formula	space group	case	method	remark	surface energy σ [J m-2]
Li8BaPt4	I4/mmm	(110) surface	r2SCAN	-	0.7
Sc₂WAl₃(001) surface	Cmcm	-	r2SCAN	-	1.8
Cu2V2O7	P-1	(001) surface	r2SCAN+U+rVV10	-	0.3
Be₄Si₃C₅(103) surface	I4̄m2	-	r2SCAN	may be polar	2.5
neodymium iridate(041) surface	Cmc2₁	-	r2SCAN	-	1.0
Zn₃SbTe₂(011) surface	Cmc2₁	-	r2SCAN+rVV10	-	0.4
MgAl₂₆As₂₆Te(331) surface	F4̄3m	-	r2SCAN	may be polar	1.0
Ca₅Ga₁₉Si(101) surface	I4	-	r2SCAN	-	0.8
K₄AgBiSe(211) surface	Imma	-	r2SCAN+rVV10	perhaps lowered by a distortion	0.4
AuGaO₂(213̄0) surface	P6₃/mmc	-	r2SCAN	-	1.1
Zn2SnS4	I-4	(001) surface	r2SCAN	-	0.6
Ag2O	Fd-3m	(211) surface	r2SCAN	may be polar	0.3
Zr₅Ge₃Te(100) surface	C2/c	-	r2SCAN	-	0.5
ZnBeO₂(210) surface	Pna2₁	-	r2SCAN	-	1.3
Mg2Zr3N5	I4/mmm	(110) surface	r2SCAN	-	1.4
CuZnBeGaS₄(120) surface	P222₁	-	r2SCAN+rVV10	-	0.7